DFT results

According to rev-vdW-DF2, the decomposition of adsorbed Ni(CO)4 to adsorbed Ni(CO)3 and CO over Al/Ni-terminated NiAl(110) with 22.4 preadsorbed nickel atoms per square nanometer (lateral cell area: 0.94 nm²) has a Ni-C separation at the saddle point for the dissociating bond of 2.62 Å, a magnitude of the imaginary frequency at the transition state in the rigid-slab approximation of 126 cm-1, a net charge on the adsorbate at the saddle point (Bader partitioning) of -1.12 e and a ΔE_ZPE‡ for the forward reaction of -0.02 eV.
According to rev-vdW-DF2, the reaction Ni(Cp)* + H* → Ni* + CpH* on Ni/Si-terminated NiSi(111) (remark: the saddle is only one stage's, and another may be higher; DFT didn't follow the whole path) has a Ni-C separation at the saddle point for the dissociating bond of 2.07 Å, a carbon-hydrogen distance in the activated complex (bond being formed) of 1.65 Å, a magnitude of the imaginary frequency at the transition state in the rigid-slab approximation of 1068 cm-1, a net charge on the adsorbate at the saddle point (Bader partitioning) of -0.36 e and a ΔE_ZPE‡ for the forward reaction of -0.12 eV.
At the rev-vdW-DF2 level, the reaction Ni(CH2CHCH2)(Cp)* → Ni(CH2CHCH2)* + (Cp)* on Ni-terminated δ-Ni2Si(100) (axes b < a < c) (remark: the saddle has no imaginary mode on a rigid slab) shows a Ni-C separation at the saddle point for the dissociating bond of 3.15 Å, a net charge on the adsorbate at the saddle point (Bader partitioning) of -0.67 e and a ΔE_ZPE‡ for the forward reaction of -0.05 eV.